Computed values

Crystal & Symmetry & Case & Method & Remark & Result & experimental value \\
\hline
NiCo$_2$Fe$_3$ & P$\bar{3}$m1 & - & PBE & - & elastic constant C13 103.3 GPa; elastic constant C33 333.2 GPa; elastic constant C44 42.71 GPa; largest spin moment on one atom 2.798 μB; Poisson's ratio (Hill average) 0.403; longitudinal speed of sound in a polycrystal 5.332 km/s & - \\
(100)-oriented Ge$_5$Si surface & I$\bar{4}$m2 & 8.1 Å film, hydrogen-capped & SevenNet-l3i5 (machine-learned potential) & - & surface energy relative to the bulk and H2 molecules 0.399 J/m² & - \\
ordered GeS$_{0.5}$Se$_{0.5}$ & P2$_1$/m & - & PW91 & doubtful: it includes the strain energy of another functional's geometry & energy of formation -0.25 eV/atom & - \\
(11$\bar{2}$0)-oriented Sn$_2$AlAu surface & P$\bar{3}$m1 & 4.5 Å film & PBE & - & density of states within about 0.2 eV of the Fermi level 0.361 states/eV per atom & - \\
PdPtSi$_2$ & Pmn2$_1$ & - & SevenNet-0 (machine-learned potential) & - & volume 15.2 Å³/atom & - \\
(100)-oriented ordered Cd$_{0.2}$Hg$_{0.8}$S surface & I$\bar{4}$m2 & 4.2 Å film & PBE & - & electron affinity 4.35 eV & - \\
Ag & Fm-3m & Sn substituting for Ag, 1 in 27 & r²SCAN+rVV10 & doubtful: it includes the strain energy of another functional's geometry & substitution energy -0.19 eV & - \\
(11$\bar{2}$0)-oriented ordered Ga$_{0.5}$Al$_{0.5}$P$_{0.5}$Sb$_{0.5}$ surface & P3m1 & 12.3 Å film & PBEsol+D3(BJ) & - & ionization energy 4.76 eV & - \\
FeNi$_3$ & - & (111)-oriented film, about 8 Å thick, with Pt for the outermost Ni & revPBE & - & net moment 1.07 μB/atom & - \\
MgO & - & - & SevenNet-l3i5 (machine-learned potential) & - & longitudinal speed of sound in a polycrystal 8.766 km/s; transverse speed of sound in a polycrystal 5.350 km/s; elastic Debye temperature 826.8 K & longitudinal speed of sound 9.661 km/s (periclase, polycrystal, 298 K, ultrasonic interferometry), transverse speed of sound 6.03 km/s, Debye temperature 941 K \\
ordered Hf$_{0.5}$Zr$_{0.5}$S$_2$ & P2/m & 2D sheet, 2 layers & optB88-vdW & - & theoretical band gap 1.05 eV & - \\
(100)-oriented CuYAs$_2$ surface & P4/nmm & 7.7 Å film & LDA & doubtful: it includes the strain energy of another functional's geometry & surface energy 1.31 J/m2 & - \\